Computed values

[r2SCAN+rVV10] Y2Se2S in Immm, no. 71, 300 K: v_median of heat carriers along the axis of smallest κ = 1.8 km s⁻¹, median relaxation time τ of the heat carriers in the most thermally resistive direction = 34 ps
[HSE06+SOC] BiAs3S6 in P21/m, holes: Seebeck coefficient S at T = 600 K and doping concentration 1e+18 cm⁻³ = 650 uV/K, Seebeck coefficient S at T = 600 K and doping concentration 1e+19 cm⁻³ = 452 uV/K, Seebeck coefficient S at T = 600 K and doping concentration 1e+20 cm⁻³ = 256 uV/K, Seebeck coefficient S at T = 600 K and doping concentration 1e+21 cm⁻³ = 81 uV/K
[r2SCAN] BaPt4As6 in C2/c: per-axis rms displacement of Ba atoms from equilibrium at 298 K = 0.095 Å, per-axis rms displacement of Pt atoms from equilibrium at 298 K = 0.065 Å, per-axis rms displacement of As atoms from equilibrium at 298 K = 0.066 Å
[r2SCAN+U and HSE06] Fe-langasite TaFe3Ba3Si2O14: square of the largest thickness-shear coupling factor k = 5.3 %, largest effective transverse piezoelectric coefficient of a clamped film = 0.66 C/m², largest piezoelectric energy harvesting (PEH) figure of merit = 4.1 GPa
[r2SCAN] L12 Al3Ti: phonon free energy at 50 K = 48 meV per atom, phonon free energy at 100 K = 47 meV per atom, phonon free energy at 200 K = 38 meV per atom, phonon free energy at 298 K = 20 meV per atom, phonon free energy at 600 K = -77 meV per atom, phonon free energy at 1000 K = -262 meV per atom
[r2SCAN] Ca2MgN2 in P21/c, at 300 K: phonon thermal conductivity (κph) = 6.9 W m-1 K-1, lattice thermal conductivity without isotope scattering = 7.0 W m-1 K-1, κph with boundary scattering for 100 nm grains = 4.4 W m-1 K-1, thermal diffusivity α (lattice only) = 3.2 mm²/s, volumetric heat capacity at constant volume = 2.17 MJ/(m³ K), heat-capacity-weighted anharmonic phonon linewidth as a percentage of frequency = 2.5
[r2SCAN+SOC] W3MoTe6Se2 in P3m1 (remark: The undoped crystal's own electrons and holes change the coefficient by 10 μV/K or more up to 10¹⁹ per cm³ at 300 K, up to 10¹⁹ at 600 K and up to 10²⁰ at 900 K, and the second set's often at heavier doping and lower temperature too. Those values, of which some even have their sign reversed, hang on the gap, and on giving electrons and holes the same relaxation time. r2SCAN usually makes a gap too narrow. HSE06 gives these bands a gap of 0.30 eV): a-axis electrical conductivity per relaxation time σ/τ of the undoped material at room temperature = 0.17 ×10¹⁸ per Ω m s, a-axis electrical conductivity per relaxation time σ/τ of the undoped material at 600 K = 1.5 ×10¹⁸ per Ω m s, a-axis electrical conductivity per relaxation time σ/τ of the undoped material at 900 K = 3.4 ×10¹⁸ per Ω m s
[HSE06+SOC] Ca2PO4Cl in Pbcm, no. 57, hole transport: maximum power factor divided by relaxation time at room temperature = 20 ×10¹⁰ W/(m K² s), maximum power factor divided by relaxation time at 600 K = 32 ×10¹⁰ W/(m K² s), maximum power factor divided by relaxation time at 900 K = 38 ×10¹⁰ W/(m K² s)
[PBEsol] Pt4NiCo3 in I4/mmm, no. 139: current-weighted electron mean free path at room temperature = 34 nm, transport spin polarization P (majority minus minority) = 80 %
[r2SCAN] P2TeO7 in P-1, no. 2: static relative permittivity = 11
[HSE06+SOC] LaBa2SbO6 in C2/m, no. 12, hole transport (remark: The holes are so heavy that they may hop rather than move in bands, which the calculation assumes): Seebeck coefficient S at T = 600 K and doping concentration 1e+18 cm⁻³ = 845 uV/K, Seebeck coefficient S at T = 600 K and doping concentration 1e+19 cm⁻³ = 647 uV/K, Seebeck coefficient S at T = 600 K and doping concentration 1e+20 cm⁻³ = 448 uV/K, Seebeck coefficient S at T = 600 K and doping concentration 1e+21 cm⁻³ = 249 uV/K
[r2SCAN] beta-MoMgO4 in C2/m, no. 12: hole Fröhlich coupling constant = 4.8, Fröhlich coupling constant αe = 4.9